Compound  Space group  System  Theory  Remark  Result
cubic BeCd₃S₄  #215  Be monovacancy, in the growth that favours it most  r2SCAN with HSE06 band edges  further charges may be stable  formation energy ΔE_f with the Fermi level at the center of the bandgap 1.73 eV
Cu2HgGe0.6Sn0.4S4  I-42m  random alloy  r²SCAN  -  ΔE_f -0.38 eV per atom
pyrite PtP₂  -  H interstitial, in the growth that favours it most  r2SCAN with HSE06 band edges  -  E_f(q = +1, E_F = E_VBM) 1.61 eV; E_f(q = 0, E_F = E_VBM) 2.87 eV; E_f(q = -1, E_F = E_VBM) 3.58 eV
CaAgSbTe3  P21/m  Sb on Ca's site  r2SCAN+rVV10 with HSE06 band edges  -  number of unpaired electrons in the +1 charge state 0.00; number of unpaired electrons in the 0 charge state 1; number of unpaired electrons in the -1 charge state 0.00
CaV3O7  Pnma  (201) surface, ending in O (out of VO) over O, CaO2, CaVO2, V (out of VO) and 2 O, from the bulk band edges  r2SCAN+U  -  valence band maximum below the vacuum level 5.62 eV
Cu2Nb8O21  C2/m  (100) surface, ending in Nb over 2 O  r²SCAN  -  specific surface energy 1.28 J/m2
monoclinic LiAlN₄H₈  #14  small hole polaron  r2SCAN+rVV10  -  trapping energy E_trap 0.99 eV; energy level above the valence band maximum 2.72 eV; strain energy of the distorted lattice 1.73 eV
rhombohedral CrNaCs₂F₆ (0001) surface  #166  terminated by half a layer of Na, with Cs beneath, from the bulk band edges  HSE  -  electron affinity (EA) -0.11 eV